{"formula": "P6/mmm BaAg5(0001) on Fm-3m HfB12(111), fit 2", "xc": "r2SCAN+rVV10", "shortest distance across [Å]": 2.26}
{"formula": "P42/mnm ruthenium dioxide (100)/P42/mnm zinc antimonate (100) interface, coincidence cell 3", "xc": "r2SCAN+rVV10", "shortest distance across [Å]": 1.97, "interface dipole [eV]": -0.941}
{"formula": "R-3m PtCoO2(0001)/Pmc21 AlGaN2(100) [wurtzite (11-20)] interface", "xc": "r2SCAN+rVV10", "shortest distance across [Å]": 2.08, "interface dipole [eV]": -0.114}
{"formula": "Cmcm titanium disilicide (010)/R-3m thallium(I) oxide (0001) interface", "xc": "r2SCAN+rVV10", "shortest distance across [Å]": 2.78, "interface dipole [eV]": -0.258}